DFT results

At the PET-MAD (a learned potential) level, Si hopping along CH2(for O)-Si⁴⁺-S(for O) at a Si(001)/SiO2 interface, model A (around 19: Si-O-Si 144° and 155°) shows a ΔE_f referenced to the same atom in the Si crystal of 2.97 eV and a ΔE of the hop of 0.478 eV.

According to PET-MAD (a learned potential), a (11-21) GB in Ru (configuration 2) with interstitial S at site 1 has a per-defect segregation energy of -2.72 eV and a GB excess volume of 0.229 Å.

According to DFT-r2SCAN, sample 1 of the contact of amorphous Ti0.50(Si,Ge)0.50 on Si0.5Ge0.5 with Ge replaced by B at plane 3, site 3 (2 Ge and 2 Si neighbours) has an extra volume due to the impurity atom of -11.8 Å3, a post-dopant-removal residual energy of 0.00080 eV and an unsigned residual change in volume following dopant removal of 0.088 Å3.

At the PET-MAD (a learned potential) level, the boron atom moving along Si(III)-C-O, where carbon takes the place of one Si(III), in SiO2 glass with a single oxygen vacancy (entry no. 6, Si-Si bond length of 2.32 Å and Si-O-Si bond angle of 155 degrees) under an applied strain of -1.0% shows a ΔE of the hop of -0.00897 eV and a migration barrier of 1.34 eV.

At the r2SCAN (VASP, unrelaxed) level, sample 1 of the junction between amorphous Ti0.50Ge0.50 and the underlying Ge with one As atom in an interstice of the film (site 1, coordination shell of 3 Ti and 5 Ge) shows an E_seg (bulk → site) of 0.595 eV and an electron injection barrier shift of -0.0695 eV.

At the PET-MAD (a learned potential, unrelaxed) level, substitutional Sb on Si site 2 (2 Ge and 2 Si neighbors) in layer 5 of the a-Ti0.50(Si,Ge)0.50/Si0.5Ge0.5 interface (sample 2) shows an E_seg (bulk → site) of -0.00047 eV.

According to PET-MAD (a learned potential, grain ang: 18, relaxed ang: 13), a (11-22) grain boundary in Ru with C in hole 2 and C in hole 3 has a per-defect segregation energy of -0.834 eV, a GB energy of -0.607 J/m^2 and a GB excess volume of 0.384 Å.

At the PET-MAD (a learned potential) level, a Σ9(221) grain boundary in Cu with S in hole 1 and S in hole 3 shows a per-defect segregation energy of -0.369 eV and a GB excess volume of 1.97 Å.

At the DFT-r2SCAN level, As for Si in plane 2 (site 1, with 4 Si as neighbours) at a contact of amorphous Ti0.33Si0.67 on Si, sample 2 shows an extra volume due to the impurity atom of 0.565 Å3, a post-dopant-removal residual energy of 9e-05 eV and an unsigned residual change in volume following dopant removal of 0.60 Å3.

According to BEEF-vdW (Quantum ESPRESSO), oxygen on a monolayer of Os on Ir on Pd(111) at +6.5% strain has an adsorption energy of atomic oxygen at 1/4 monolayer coverage of -3.30 eV, a differential E_ad of O (θ from 1/4 to 1/2 ML) of -2.62 eV, an E_ads(O) from 1/2 to 1 ML of -1.34 eV, a ΔWF at 1/4 ML coverage of 0.05 eV and an O–surface stretching frequency at 1/4 ML of 362 cm^-1.

According to r2SCAN (VASP), oxygen on the (110) face of iron subjected to -3% strain has an adsorption energy of atomic oxygen at 1/4 monolayer coverage of -3.61 eV, a differential E_ad of O (θ from 1/4 to 1/2 ML) of -2.09 eV, an E_ads(O) from 1/2 to 1 ML of -1.22 eV, a ΔWF at 1/4 ML coverage of 0.14 eV and an O–surface stretching frequency at 1/4 ML of 485 cm^-1.

At the PET-MAD (a learned potential) level, P hopping along Si⁰-Si³⁺-O at a Si(110)/SiO2 interface, model E (entry 50: Si-Si 2.38 Å, Si-O-Si 145°) shows a ΔE_f referenced to the same atom in the Si crystal of 2.54 eV and a ΔE of the hop of 1.40 eV.

According to PET-MAD (a learned potential, grain ang: 16, relaxed ang: 12), the Mo Σ13(320) grain boundary with substitutional S at the tight site in a 2-fold supercell has a per-defect segregation energy of -1.55 eV and a GB excess volume of 0.282 Å.

At the r2SCAN (VASP, relaxed) level, the sulfur dopant occupying germanium site 2, surrounded by 2 Ti, 2 Ge and 2 Si, in the film of an a-Ti0.50(Si,Ge)0.50-on-Si0.5Ge0.5 contact (sample 20) shows an E_seg (bulk → site) of -2.24 eV, an electron injection barrier shift of 0.0845 eV and an extra volume due to the impurity atom of 2.80 Å3.

At the DFT-r2SCAN level, the O-doped Cu Σ13(510) GB (interstitial site 2) shows a per-defect segregation energy of -1.21 eV, a GB energy of 0.361 J/m^2, a GB excess volume of 0.484 Å and an area-specific resistance (ASR) of 0.4886 fΩ m².

At the a tunnelling model on r2SCAN (VASP, relaxed) level, sample 2 of the contact of amorphous Ti0.50(Si,Ge)0.50 on Si0.5Ge0.5 with Ge replaced by P at plane 2, site 1 (2 Ge and 2 Si neighbours) shows a log₁₀(ρ_c in Ω·cm²) of -9.29.

At the r2SCAN (VASP, relaxed) level, P for Si in plane 3 (site 1, with 4 Si as neighbours) at a contact of amorphous Pt0.50Si0.50 on Si, sample 3 shows an E_seg (bulk → site) of -0.919 eV, an electron injection barrier shift of -0.581 eV and an extra volume due to the impurity atom of -1.63 Å3.

At the a tunnelling model on r2SCAN (VASP, relaxed, force limit: 0.01, spin orbit: False) level, Si-site In at the junction of amorphous Hf0.50Si0.50 with Si (sample no. 3, layer 2, site no. 4, local environment: 2 Hf, 4 Si) shows a log₁₀(ρ_c in Ω·cm²) of -8.71.

At the PET-MAD (a learned potential) level, the Cl-doped Ir Σ13(320) GB (interstitial site 1) shows a per-defect segregation energy of -2.42 eV and a GB excess volume of 1.03 Å.

At the PET-MAD (a learned potential) level, Ge hopping along Si⁰-Si²⁺-O at a Si(110)/SiO2 interface, model D (entry 25: Si-Si 2.35 Å, Si-O-Si 134°) shows a ΔE_f referenced to the same atom in the Si crystal of 2.28 eV and a ΔE of the hop of 1.28 eV.

According to BEEF-vdW (VASP, free layers: 2, layers: 4), chemisorbed oxygen on Zr(0001) has an adsorption energy of atomic oxygen at 1/4 monolayer coverage of -5.74 eV, a ΔWF at 1/4 ML coverage of -0.09 eV and an O–surface stretching frequency at 1/4 ML of 410 cm^-1.

At the DFT-HSE06 level, oxygen migration via Si³⁺–Si³⁺–O in model B of the Si(001)/SiO2 interface (entry 2, d(Si–Si) = 2.26 Å, ∠Si–O–Si = 125°) shows a ΔE of the hop of 6.28 eV and a migration barrier of 7.20 eV.

At the r2SCAN (our DFT code) level, oxygen on the (0001) face of zinc subjected to +6% strain shows an adsorption energy of atomic oxygen at 1/4 monolayer coverage of -2.40 eV, a differential E_ad of O (θ from 1/4 to 1/2 ML) of -2.11 eV, an E_ads(O) from 1/2 to 1 ML of 0.0384 eV and an O–surface stretching frequency at 1/4 ML of 347 cm^-1.

At the r2SCAN (VASP, relaxed, spin orbit: False) level, an amorphous Ti0.50Si0.50 contact on Si (sample 1) with Sn in place of the Si atom at site 9 in the film (adjacent to 6 Ti and 3 Si) shows an E_seg (bulk → site) of 0.678 eV, an electron injection barrier shift of -0.0661 eV and an extra volume due to the impurity atom of 8.48 Å3.